Computed values

TiIrSi$_2$ (titanium iridium silicide) (Pmn2$_1$, No. 31), (100) slab, 5.9 Å film by GGA-PBE -> work function 4.63 eV
NbSeTe (P6$_3$mc, No. 186), two-dimensional crystal, 2 layers by LDA (remark: doubtful) -> work function 5.31 eV
VSSe (P6$_3$mc, No. 186), two-dimensional crystal, 2 layers by MS2 (remark: doubtful) -> work function 5.54 eV
W$_2$AlSi$_3$ (tungsten aluminum silicide) (P4mm, No. 99), (110) slab, 9.1 Å film by GGA-PBE -> work function 4.30 eV
Ni-Ga compound Ni$_3$Ga (Pm$\bar{3}$m, No. 221), (111) slab, 6.2 Å film by GGA-PBE -> work function 4.79 eV
InPb$_4$Te$_5$ (indium lead telluride) (I4/mmm, No. 139), (110) slab, 12.8 Å film by GGA-PBE -> work function 4.20 eV
Pd (Fm-3m), (001) surface, 5.9 Å film by GGA-PBE -> work function 5.12 eV; vs experiment: Pd (Fm-3m): work function 5.12 eV (given as minus the chemical potential of the bulk metal)
SrCaMg4 (P63mc), (10-10) surface, 16.5 Å film by GGA-PBEsol -> work function 3.01 eV
Nb-W-Mo compound NbWMo, slab cut parallel to the (010) plane, about 9 Å thick (on the ordered crystal's own axes), with Si for the outermost Mo by GGA-PBE -> work function 4.48 eV
Mo3Ni (Pm-3m), (111) surface, 4.4 Å film by GGA-PBEsol -> work function 4.64 eV
ReSTe (P6$_3$mc, No. 186), two-dimensional crystal, 2 layers by PBE+D3(BJ) (remark: doubtful) -> work function 3.79 eV
rock-salt TaC (110), 6.3 Å film by GGA-PBE -> work function 4.18 eV; vs experiment: TaC (Fm-3m): work function 3.7 eV (in vacuum, approximate)